Relaxed structures from a DFT study of these cases:
- a 2-atom Sn cluster on α-cristobalite SiO2(101) with 2.4 OSiMe3 and 2.4 OH per nm²
- a single Sn adatom on α-cristobalite SiO2(101) with 2.4 OSiMe3 and 2.4 OH per nm²
- a 3-atom Sn cluster on α-cristobalite SiO2(101) with 2.4 OSiMe3 and 2.4 OH per nm²
- a 4-atom Sn cluster on α-cristobalite SiO2(101) with 2.4 OSiMe3 and 2.4 OH per nm²
- a 5-atom Sn cluster on α-cristobalite SiO2(101) with 2.4 OSiMe3 and 2.4 OH per nm²
- a 6-atom Sn cluster on α-cristobalite SiO2(101) with 2.4 OSiMe3 and 2.4 OH per nm²

They can include metastable forms and reference structures, such as a clean host or a free molecule. Learned potentials proposed many of the starting structures, and made any amorphous part.

A slab (C12H48O64Si36Sn5), relaxed in r2SCAN+rVV10 with the first 40 atoms held:
165
Lattice="12.8567 0 0 -2.0524 12.6918 0 0 0 30.6" pbc="T T F"
H 7.08 2.814 2
H 3.353 5.987 2
H -0.375 9.16 2
H 8.755 12.333 2
H 1.73 0.184 2.474
H 10.859 3.357 2.474
H 7.132 6.53 2.474
H 3.405 9.703 2.474
O 5.86 1.102 3.332
O 2.133 4.275 3.332
O 11.262 7.448 3.332
O 7.535 10.621 3.332
Si 6.589 2.542 3.355
Si 2.862 5.715 3.355
Si -0.866 8.888 3.355
Si 8.264 12.061 3.355
Si 2.254 0.294 3.843
O 9.266 0.518 3.774
Si 11.383 3.467 3.843
O 5.539 3.691 3.774
Si 7.656 6.64 3.843
O 1.812 6.864 3.774
Si 3.929 9.813 3.843
O 10.942 10.037 3.774
O 0 2.816 3.898
O 9.129 5.989 3.898
O 5.402 9.162 3.898
O 1.675 12.335 3.898
Si 5.232 0.017 4.345
O 2.383 1.84 4.29
Si 1.505 3.19 4.345
O 11.512 5.013 4.29
Si 10.634 6.363 4.345
O 7.785 8.186 4.29
Si 6.907 9.536 4.345
O 4.058 11.358 4.29
O 7.806 2.577 4.414
O 4.078 5.75 4.414
O 0.351 8.923 4.414
O 9.48 12.096 4.414
Si 9.104 1.723 4.834
Si 5.377 4.893 4.845
Si 1.648 8.067 4.842
O 10.411 2.672 4.866
O 6.682 5.846 4.866
O 2.956 9.015 4.867
Si 10.778 11.234 4.857
O -0.774 12.191 4.866
O 5.265 0.634 5.838
O 1.535 3.799 5.849
O 10.677 7.007 5.829
O 6.92 10.162 5.841
O 8.89 1.12 6.308
O 5.191 4.293 6.331
O 1.429 7.477 6.326
O 10.595 10.637 6.348
O 9.662 5.049 7.207
Si 4.864 0.178 7.333
O 0.554 1.863 7.314
Si 10.281 6.54 7.322
O 5.896 8.217 7.251
Si 6.519 9.706 7.339
O 2.159 11.392 7.266
Si 1.165 3.357 7.359
O 11.138 0.587 7.614
O 3.649 6.921 7.643
Si 9.634 1.152 7.736
O 7.412 3.782 7.705
Si 5.895 4.321 7.784
Si 2.151 7.505 7.769
O -0.089 10.091 7.777
Si -1.603 10.653 7.83
O 3.759 1.188 7.935
O 9.165 7.53 7.94
O 0.054 4.352 7.985
O 5.418 10.699 7.987
Si 8.911 4.059 8.245
O 6.168 0.244 8.278
Si 12.582 0.871 8.29
O 9.709 2.658 8.328
O 2.47 3.435 8.308
O 11.579 6.585 8.276
Si 5.114 7.217 8.257
O 7.812 9.754 8.297
Si 1.409 10.402 8.311
O 5.93 5.828 8.383
O 2.226 9.006 8.372
O -1.541 12.16 8.421
O 8.787 0.21 8.721
O 5.056 3.36 8.765
O 1.313 6.567 8.77
O 10.373 9.721 8.811
Si 3.682 2.514 8.858
Si -0.053 5.709 8.864
Si 9.013 8.846 8.878
Si 5.354 12.071 8.851
O 8.952 4.673 9.745
O 12.456 1.474 9.792
O 5.042 7.829 9.758
O 1.438 11.009 9.815
H 12.079 2.352 9.902
H 8.428 5.459 9.928
H 4.629 8.691 9.875
H 1.05 11.875 9.974
O 3.439 2.064 10.383
O -0.29 5.34 10.41
O 8.687 8.386 10.376
O 5.16 11.767 10.416
H 7.837 2.186 10.524
H -0.132 8.419 10.571
H 3.533 5.165 10.8
H 11.014 8.054 10.819
H 6.129 1.908 10.877
H 6.71 6.076 11.059
H 9.974 0.306 11.281
C 7.14 1.811 11.277
H 5.057 4.433 11.314
C -0.858 8.004 11.277
H 6.309 9.905 11.268
H 0.862 3.581 11.458
C 4.009 4.574 11.587
Si 7.556 0.051 11.732
Si 3.22 2.902 11.81
Si -0.352 6.291 11.783
Si 7.931 8.091 11.822
C 7.369 6.319 11.896
H 2.054 6.861 11.897
H 0.984 1.924 12.033
H 8.176 5.587 11.951
H 7.229 2.473 12.143
C 6.454 9.194 12.081
C 7.324 12.674 12.137
C 1.395 2.93 12.152
H 5.544 8.598 12.168
H -0.856 8.661 12.152
H 7.669 11.682 12.432
H 3.981 5.163 12.506
H 10.329 5.327 12.456
C 1.315 6.454 12.591
H 6.768 6.197 12.802
Sn -1.014 11.691 12.804
H 3.394 12.066 12.779
C 11.315 5.417 12.915
H 9.595 0.666 12.963
H 1.699 5.52 12.995
H 6.573 9.764 13.004
H 5.152 2.011 13.112
H 11.68 4.404 13.11
H 9.486 9.473 13.145
C 4.436 12.085 13.104
H 3.745 0.951 13.236
C 4.066 1.995 13.192
H 1.181 3.259 13.172
H 10.02 7.786 13.151
C 9.146 8.434 13.187
H 1.217 7.163 13.42
H 4.72 11.063 13.361
H 11.208 5.922 13.877
H 6.546 0 14.01
H 3.792 2.462 14.143
H 8.653 8.289 14.152
Sn 0.948 10.463 14.399
Sn 10.775 12.067 15.376
Sn -1.281 9.399 15.734
Sn 0.564 12.657 16.101

A slab (C12H48O64Si36Sn5), relaxed in r2SCAN+rVV10 with the first 40 atoms held:
165
Lattice="12.8567 0 0 -2.0524 12.6918 0 0 0 30.6" pbc="T T F"
H 7.08 2.814 2
H 3.353 5.987 2
H -0.375 9.16 2
H 8.755 12.333 2
H 1.73 0.184 2.474
H 10.859 3.357 2.474
H 7.132 6.53 2.474
H 3.405 9.703 2.474
O 5.86 1.102 3.332
O 2.133 4.275 3.332
O 11.262 7.448 3.332
O 7.535 10.621 3.332
Si 6.589 2.542 3.355
Si 2.862 5.715 3.355
Si -0.866 8.888 3.355
Si 8.264 12.061 3.355
Si 2.254 0.294 3.843
O 9.266 0.518 3.774
Si 11.383 3.467 3.843
O 5.539 3.691 3.774
Si 7.656 6.64 3.843
O 1.812 6.864 3.774
Si 3.929 9.813 3.843
O 10.942 10.037 3.774
O 0 2.816 3.898
O 9.129 5.989 3.898
O 5.402 9.162 3.898
O 1.675 12.335 3.898
Si 5.232 0.017 4.345
O 2.383 1.84 4.29
Si 1.505 3.19 4.345
O 11.512 5.013 4.29
Si 10.634 6.363 4.345
O 7.785 8.186 4.29
Si 6.907 9.536 4.345
O 4.058 11.358 4.29
O 7.806 2.577 4.414
O 4.078 5.75 4.414
O 0.351 8.923 4.414
O 9.48 12.096 4.414
Si 9.103 1.721 4.84
Si 5.376 4.892 4.847
Si 1.649 8.071 4.835
O 10.41 2.671 4.867
O 6.682 5.843 4.867
O 2.958 9.015 4.866
Si 10.778 11.236 4.854
O -0.774 12.191 4.866
O 5.286 0.641 5.834
O 10.677 6.984 5.836
O 6.968 10.152 5.839
O 1.496 3.796 5.859
O 8.886 1.121 6.318
O 5.171 4.296 6.332
O 1.421 7.489 6.317
O 10.587 10.643 6.345
O 5.92 8.2 7.231
O 2.112 11.404 7.202
Si 4.836 0.18 7.312
O 0.47 1.896 7.332
O 9.638 5.054 7.266
Si 10.265 6.544 7.333
Si 6.528 9.694 7.322
Si 1.119 3.375 7.379
O 3.65 6.952 7.619
O 11.084 0.57 7.692
O 7.378 3.777 7.7
Si 2.154 7.533 7.749
Si 9.58 1.143 7.773
Si 5.864 4.323 7.792
O -0.108 10.097 7.784
Si -1.615 10.673 7.827
O 3.733 1.208 7.883
O 9.152 7.563 7.907
O 5.388 10.698 7.871
O 0.035 4.373 8.059
Si 5.113 7.229 8.247
O 6.101 0.203 8.311
Si 12.544 0.88 8.322
O 2.432 3.427 8.319
Si 8.862 4.055 8.279
O 11.555 6.606 8.299
O 7.775 9.755 8.341
Si 1.396 10.427 8.283
O 9.652 2.648 8.37
O 5.903 5.829 8.392
O 2.219 9.035 8.356
O -1.547 12.184 8.407
O 8.704 0.203 8.742
O 1.315 6.591 8.74
Si 3.654 2.506 8.845
O 5.019 3.369 8.776
O 10.351 9.755 8.809
Si 5.301 12.007 8.818
Si -0.06 5.76 8.896
Si 9.009 8.856 8.877
O 5.028 7.859 9.738
O 12.457 1.463 9.834
O 8.85 4.648 9.788
O 1.452 11.078 9.769
H 8.448 5.508 9.941
H 4.649 8.736 9.854
H 1.09 11.961 9.897
H 12.074 2.336 9.965
H 0.112 8.632 10.226
O 3.422 1.994 10.349
O 5.109 11.537 10.343
O 8.739 8.345 10.366
O -0.252 5.535 10.484
H 7.739 1.968 10.781
H 11.352 8.344 10.856
H 6.038 1.546 10.998
H 2.537 6.872 11.095
C -0.446 8.323 11.113
H 9.899 0.129 11.333
H 4.19 4.878 11.288
H 1.115 3.781 11.394
C 7.03 1.471 11.451
H 6.271 9.54 11.575
Si 0.126 6.65 11.683
Si 5.446 12.383 11.743
H 5.456 3.78 11.838
Si 3.273 2.635 11.88
H -0.267 9.081 11.879
C 4.425 4.096 12.014
H 7.556 5.823 12.002
H 9.32 5.887 12.02
C 1.957 6.707 12.005
Si 8.324 8.183 11.96
H 7.619 11.21 12.006
H 0.879 2.169 12.069
C 1.489 3.074 12.136
H 5.876 7.92 12.12
C 7.276 12.243 12.065
C 6.575 8.745 12.256
H 7.022 2.035 12.387
C 8.417 6.375 12.391
H 2.317 5.795 12.479
H 9.686 10.17 12.586
H 2.17 7.538 12.686
H 3.373 11.572 12.79
H 3.202 0.377 12.876
H 4.376 4.544 13.01
C 9.52 9.171 12.995
H 4.796 1.1 13.112
C 3.728 1.309 13.099
Sn 10.365 2.849 13.149
H 1.333 3.506 13.129
H 10.49 8.68 13.071
C 4.425 11.598 13.081
H 7.535 12.608 13.065
H 11.054 6.078 13.175
C -0.716 6.12 13.256
H 6.477 9.117 13.278
H 4.743 10.572 13.265
H 8.402 6.254 13.478
H -0.358 5.136 13.571
H 9.126 9.288 14.008
H 4.502 12.15 14.021
H 3.437 1.614 14.108
H -0.471 6.826 14.056
Sn 8.532 3.312 15.222
Sn 11.783 1.896 15.38
Sn 9.328 0.785 16.151
Sn 10.811 4.241 16.579

A slab (C12H48O64Si36Sn5), relaxed in PBEsol with the first 40 atoms held:
165
Lattice="12.8567 0 0 -2.0524 12.6918 0 0 0 30.6" pbc="T T F"
H 7.08 2.814 2
H 3.353 5.987 2
H -0.375 9.16 2
H 8.755 12.333 2
H 1.73 0.184 2.474
H 10.859 3.357 2.474
H 7.132 6.53 2.474
H 3.405 9.703 2.474
O 5.86 1.102 3.332
O 2.133 4.275 3.332
O 11.262 7.448 3.332
O 7.535 10.621 3.332
Si 6.589 2.542 3.355
Si 2.862 5.715 3.355
Si -0.866 8.888 3.355
Si 8.264 12.061 3.355
Si 2.254 0.294 3.843
O 9.266 0.518 3.774
Si 11.383 3.467 3.843
O 5.539 3.691 3.774
Si 7.656 6.64 3.843
O 1.812 6.864 3.774
Si 3.929 9.813 3.843
O 10.942 10.037 3.774
O 0 2.816 3.898
O 9.129 5.989 3.898
O 5.402 9.162 3.898
O 1.675 12.335 3.898
Si 5.232 0.017 4.345
O 2.383 1.84 4.29
Si 1.505 3.19 4.345
O 11.512 5.013 4.29
Si 10.634 6.363 4.345
O 7.785 8.186 4.29
Si 6.907 9.536 4.345
O 4.058 11.358 4.29
O 7.806 2.577 4.414
O 4.078 5.75 4.414
O 0.351 8.923 4.414
O 9.48 12.096 4.414
Si 9.105 1.72 4.849
Si 1.65 8.068 4.85
O 10.417 2.671 4.883
Si 5.379 4.89 4.86
O 6.688 5.846 4.882
O 2.964 9.016 4.882
Si 10.78 11.234 4.866
O -0.768 12.192 4.881
O 5.295 0.634 5.848
O 10.681 6.99 5.844
O 1.515 3.796 5.865
O 6.944 10.146 5.858
O 8.873 1.125 6.335
O 1.413 7.492 6.342
O 5.179 4.298 6.358
O 10.586 10.643 6.365
O 2.162 11.382 7.243
Si 4.874 0.169 7.343
O 0.51 1.871 7.338
O 9.654 5.042 7.267
Si 10.284 6.535 7.348
O 5.928 8.197 7.287
Si 1.143 3.361 7.388
Si 6.546 9.694 7.366
O 3.652 6.941 7.63
O 11.106 0.568 7.654
O 7.39 3.777 7.742
Si 9.604 1.153 7.779
Si 5.869 4.323 7.828
Si 2.152 7.526 7.782
O -0.087 10.101 7.785
Si -1.602 10.668 7.848
O 3.754 1.182 7.93
O 9.161 7.537 7.949
O 5.424 10.689 7.989
O 0.044 4.357 8.055
O 6.148 0.217 8.342
Si 12.551 0.876 8.332
O 2.455 3.425 8.338
Si 8.884 4.06 8.31
O 11.581 6.604 8.314
Si 5.103 7.227 8.296
Si 1.411 10.424 8.324
O 9.691 2.655 8.392
O 2.228 9.022 8.416
O 7.821 9.756 8.362
O 5.901 5.824 8.454
O -1.545 12.173 8.459
O 8.759 0.218 8.786
O 5.036 3.356 8.824
O 1.332 6.577 8.795
O 10.395 9.724 8.845
Si 3.664 2.491 8.887
Si -0.047 5.735 8.92
Si 9.038 8.838 8.919
Si 5.346 12.036 8.901
O 12.419 1.474 9.842
O 8.902 4.648 9.826
O 4.983 7.849 9.797
O 1.441 11.069 9.819
H 12.021 2.357 9.928
H 4.618 8.747 9.873
H 1.109 11.978 9.923
H 8.485 5.51 9.99
O 3.402 1.976 10.395
O 8.776 8.34 10.422
O -0.269 5.438 10.493
H 0.214 8.575 10.548
O 5.162 11.65 10.457
H 7.706 2.106 10.876
H 11.346 8.312 10.913
H 5.99 1.68 11.095
C -0.492 8.205 11.31
H 9.915 0.178 11.447
H 3.993 4.88 11.398
H 0.963 3.673 11.491
H 2.407 6.786 11.526
H 6.452 9.878 11.546
C 6.99 1.609 11.551
H 7.112 5.978 11.691
Si -0.043 6.469 11.808
Si 3.171 2.59 11.938
H 5.309 3.809 11.935
Si 5.44 12.533 11.864
H 0.792 1.987 12.028
Si 8.216 8.167 11.982
H 5.755 8.313 12.008
C 4.26 4.091 12.117
C 1.36 2.917 12.186
H 8.817 5.705 12.151
H -0.39 8.878 12.18
C 6.577 9.012 12.212
C 7.943 6.353 12.31
C 1.737 6.495 12.349
C 7.256 12.516 12.297
H 6.983 2.181 12.494
H 7.619 11.521 12.592
H 2.078 5.533 12.756
H 10.69 5.813 12.949
H 9.687 9.95 12.878
H 3.358 11.623 12.864
H 3.152 0.336 12.994
H 9.49 0.51 13.142
H 4.193 4.525 13.128
H 1.838 7.254 13.145
C 9.472 8.902 13.147
H 4.76 1.098 13.177
C 3.678 1.288 13.171
H 1.174 3.262 13.217
C 11.762 5.791 13.187
H 10.422 8.349 13.152
C 4.409 11.71 13.179
H 6.489 9.362 13.253
H 12.041 4.748 13.41
H 7.626 6.229 13.358
H 4.782 10.694 13.379
H -0.938 6.388 14.101
H 4.438 12.274 14.126
H 3.39 1.651 14.174
H 9.071 8.896 14.174
Sn 0.513 9.625 15.184
Sn 10.8 11.905 15.546
Sn 0.723 12.229 16.187
Sn -0.151 7.621 17.06
Sn -1.426 10.044 17.505

A slab (C12H48O64Si36Sn5), relaxed in rev-vdW-DF2 with the first 40 atoms held:
165
Lattice="12.8567 0 0 -2.0524 12.6918 0 0 0 30.6" pbc="T T F"
H 7.08 2.814 2
H 3.353 5.987 2
H -0.375 9.16 2
H 8.755 12.333 2
H 1.73 0.184 2.474
H 10.859 3.357 2.474
H 7.132 6.53 2.474
H 3.405 9.703 2.474
O 5.86 1.102 3.332
O 2.133 4.275 3.332
O 11.262 7.448 3.332
O 7.535 10.621 3.332
Si 6.589 2.542 3.355
Si 2.862 5.715 3.355
Si -0.866 8.888 3.355
Si 8.264 12.061 3.355
Si 2.254 0.294 3.843
O 9.266 0.518 3.774
Si 11.383 3.467 3.843
O 5.539 3.691 3.774
Si 7.656 6.64 3.843
O 1.812 6.864 3.774
Si 3.929 9.813 3.843
O 10.942 10.037 3.774
O 0 2.816 3.898
O 9.129 5.989 3.898
O 5.402 9.162 3.898
O 1.675 12.335 3.898
Si 5.232 0.017 4.345
O 2.383 1.84 4.29
Si 1.505 3.19 4.345
O 11.512 5.013 4.29
Si 10.634 6.363 4.345
O 7.785 8.186 4.29
Si 6.907 9.536 4.345
O 4.058 11.358 4.29
O 7.806 2.577 4.414
O 4.078 5.75 4.414
O 0.351 8.923 4.414
O 9.48 12.096 4.414
Si 9.105 1.718 4.852
O 10.418 2.672 4.893
Si 5.378 4.888 4.865
O 6.689 5.847 4.892
Si 1.648 8.065 4.858
O 2.965 9.016 4.892
Si 10.779 11.23 4.875
O -0.767 12.192 4.892
O 5.284 0.638 5.848
O 10.68 7.012 5.838
O 1.52 3.805 5.864
O 6.931 10.161 5.857
O 8.866 1.105 6.331
O 1.407 7.473 6.348
O 5.178 4.278 6.357
O 10.584 10.624 6.373
O 9.615 5.067 7.232
Si 4.83 0.198 7.343
O 0.489 1.885 7.338
Si 10.243 6.566 7.336
O 5.863 8.228 7.28
O 2.113 11.407 7.271
Si 1.115 3.384 7.384
Si 6.491 9.726 7.362
O 11.104 0.527 7.657
O 3.631 6.883 7.665
Si 9.609 1.143 7.772
O 7.391 3.732 7.759
Si 5.877 4.311 7.827
Si 2.139 7.508 7.797
O -0.105 10.051 7.832
O 3.703 1.232 7.891
O 9.107 7.576 7.911
Si -1.616 10.649 7.868
O -0.005 4.393 8.004
O 5.366 10.738 7.964
Si 12.551 0.865 8.331
O 9.737 2.663 8.348
Si 8.898 4.054 8.288
O 11.522 6.635 8.331
Si 5.095 7.211 8.295
Si 1.4 10.407 8.348
O 6.098 0.27 8.356
O 2.407 3.465 8.37
O 5.946 5.831 8.418
O 2.253 9.02 8.402
O 7.753 9.788 8.38
O -1.521 12.17 8.45
O 8.731 0.246 8.788
O 5.009 3.381 8.83
O 1.281 6.599 8.821
Si 3.63 2.519 8.883
Si -0.101 5.746 8.912
Si 8.972 8.854 8.919
O 10.337 9.743 8.869
Si 5.302 12.078 8.896
O 12.411 1.458 9.847
O 8.947 4.649 9.806
O 4.994 7.811 9.811
H 4.548 8.668 9.925
O 1.44 11.029 9.859
H 11.98 2.324 9.952
H 8.459 5.469 9.991
H 1.087 11.926 9.996
O 3.39 1.986 10.393
O 8.682 8.318 10.41
O -0.33 5.399 10.475
O 5.125 11.711 10.461
H 0.036 8.544 10.655
H 7.83 2.184 10.764
H 11.159 8.222 10.9
H 6.1 1.828 10.974
H 3.806 5.023 11.116
H 9.959 0.202 11.33
C 7.089 1.736 11.445
H 6.812 5.974 11.378
C -0.706 8.137 11.36
H 6.296 9.849 11.394
H 0.879 3.594 11.474
H 5.214 4.094 11.679
H 2.223 6.739 11.693
Si -0.236 6.393 11.838
Si 5.479 12.646 11.823
Si 3.18 2.718 11.894
C 4.156 4.315 11.883
Si 8.006 8.09 11.924
H 0.861 1.92 12.067
H 8.404 5.588 12.11
C 7.555 6.284 12.131
C 1.348 2.9 12.185
H 5.564 8.433 12.173
C 6.446 9.089 12.171
C 7.313 12.582 12.204
H -0.687 8.786 12.252
H 7.091 2.344 12.365
C 1.512 6.481 12.494
H 7.661 11.588 12.515
H 10.459 5.503 12.703
H 4.099 4.825 12.857
H 3.395 11.822 12.88
H 9.593 0.592 13.023
H 1.847 5.553 12.972
H 9.569 9.669 13.047
H 3.453 0.558 13.103
C 11.486 5.583 13.087
H 7.066 6.171 13.114
H 6.496 9.6 13.144
H 4.951 1.517 13.205
C 3.856 1.577 13.21
H 1.148 3.258 13.207
H 1.56 7.286 13.248
H 10.147 8 13.242
C 9.249 8.627 13.213
C 4.444 11.917 13.198
H 11.841 4.564 13.303
H 4.799 10.913 13.467
H 11.458 6.14 14.038
H 4.471 12.54 14.105
H 3.543 1.963 14.195
H 8.775 8.586 14.207
Sn -1.897 12.295 14.776
Sn 0.879 10.14 15.009
Sn 0.543 12.654 16.297
Sn -0.102 7.937 16.539
Sn 11.11 10.203 16.637

A slab (C12H48O64Si36Sn5), relaxed in PBEsol with the first 40 atoms held:
165
Lattice="12.8567 0 0 -2.0524 12.6918 0 0 0 30.6" pbc="T T F"
H 7.08 2.814 2
H 3.353 5.987 2
H -0.375 9.16 2
H 8.755 12.333 2
H 1.73 0.184 2.474
H 10.859 3.357 2.474
H 7.132 6.53 2.474
H 3.405 9.703 2.474
O 5.86 1.102 3.332
O 2.133 4.275 3.332
O 11.262 7.448 3.332
O 7.535 10.621 3.332
Si 6.589 2.542 3.355
Si 2.862 5.715 3.355
Si -0.866 8.888 3.355
Si 8.264 12.061 3.355
Si 2.254 0.294 3.843
O 9.266 0.518 3.774
Si 11.383 3.467 3.843
O 5.539 3.691 3.774
Si 7.656 6.64 3.843
O 1.812 6.864 3.774
Si 3.929 9.813 3.843
O 10.942 10.037 3.774
O 0 2.816 3.898
O 9.129 5.989 3.898
O 5.402 9.162 3.898
O 1.675 12.335 3.898
Si 5.232 0.017 4.345
O 2.383 1.84 4.29
Si 1.505 3.19 4.345
O 11.512 5.013 4.29
Si 10.634 6.363 4.345
O 7.785 8.186 4.29
Si 6.907 9.536 4.345
O 4.058 11.358 4.29
O 7.806 2.577 4.414
O 4.078 5.75 4.414
O 0.351 8.923 4.414
O 9.48 12.096 4.414
Si 9.106 1.721 4.848
O 10.416 2.672 4.883
Si 5.379 4.891 4.857
O 6.688 5.846 4.882
Si 1.65 8.067 4.851
O 2.963 9.016 4.883
Si 10.781 11.234 4.867
O -0.768 12.192 4.882
O 10.679 6.995 5.844
O 5.281 0.628 5.851
O 1.525 3.79 5.866
O 6.936 10.156 5.854
O 8.882 1.121 6.332
O 1.411 7.487 6.342
O 5.18 4.297 6.353
O 10.589 10.641 6.367
O 9.693 5.023 7.251
Si 10.303 6.523 7.35
O 5.933 8.191 7.265
O 2.178 11.376 7.274
Si 4.888 0.165 7.355
O 0.564 1.849 7.351
Si 1.176 3.349 7.391
Si 6.547 9.688 7.359
O 11.137 0.584 7.63
O 3.658 6.928 7.606
O 7.413 3.791 7.706
Si 9.627 1.145 7.768
Si 5.891 4.324 7.812
Si 2.158 7.511 7.779
O -0.079 10.093 7.781
Si -1.598 10.652 7.851
O 3.775 1.171 7.969
O 9.174 7.501 7.981
O 5.429 10.67 8.01
O 0.067 4.335 8.057
O 6.185 0.222 8.323
Si 12.574 0.868 8.334
O 2.493 3.429 8.333
Si 8.904 4.054 8.291
O 11.609 6.59 8.304
Si 5.107 7.22 8.274
O 7.837 9.743 8.331
Si 1.415 10.406 8.336
O 9.695 2.643 8.392
O 5.914 5.825 8.442
O 2.236 9.005 8.416
O -1.545 12.153 8.474
O 8.802 0.187 8.77
O 5.078 3.349 8.813
O 1.352 6.558 8.8
O 10.402 9.7 8.844
Si 3.699 2.499 8.901
Si -0.028 5.713 8.918
Si 9.037 8.825 8.92
Si 5.37 12.034 8.898
O 12.432 1.466 9.842
O 8.915 4.65 9.804
O 4.978 7.85 9.77
H 4.584 8.738 9.833
O 1.431 11.025 9.842
H 12.053 2.358 9.928
H 8.454 5.491 9.967
H 1.079 11.923 9.962
O 3.452 2.033 10.426
O 8.731 8.37 10.431
O -0.261 5.396 10.485
O 5.178 11.685 10.462
H 0.059 8.537 10.624
H 7.874 2.117 10.787
H 11.19 8.194 10.916
H 6.139 1.808 11.051
H 3.867 5.067 11.144
C -0.66 8.122 11.35
H 9.988 0.105 11.437
C 7.141 1.686 11.489
H 6.983 5.934 11.507
H 6.347 9.868 11.548
H 0.957 3.651 11.555
H 5.283 4.148 11.722
H 2.284 6.852 11.716
Si -0.163 6.398 11.838
Si 5.495 12.592 11.845
Si 3.263 2.759 11.928
C 4.219 4.362 11.915
Si 8.092 8.114 11.95
H 5.634 8.302 11.988
H 0.953 1.943 12.053
H 8.664 5.649 12.071
C 1.434 2.921 12.228
C 7.777 6.29 12.188
H -0.619 8.776 12.241
C 6.468 8.989 12.197
C 7.306 12.488 12.287
H 7.191 2.287 12.413
C 1.579 6.506 12.489
H 7.615 11.479 12.598
H 10.539 5.594 12.816
H 4.149 4.872 12.889
H 1.946 5.553 12.895
H 3.37 11.801 12.852
H 9.572 0.483 13.123
C 11.594 5.621 13.126
H 9.532 9.811 13.059
H 3.561 0.614 13.176
C 3.974 1.638 13.236
H 5.069 1.564 13.182
H 7.398 6.141 13.215
H 10.262 8.188 13.207
C 9.31 8.74 13.218
H 6.396 9.32 13.246
C 4.423 11.842 13.173
H 1.228 3.217 13.27
H 11.917 4.584 13.313
H 1.587 7.249 13.308
H 4.751 10.813 13.387
Sn -0.913 11.604 13.472
H 11.662 6.172 14.08
H 4.47 12.418 14.111
H 3.709 2.037 14.231
H 8.867 8.641 14.223
Sn 1.004 10.257 15.013
Sn 10.899 12.004 16.04
Sn -1.275 9.302 16.337
Sn 0.723 12.47 16.702
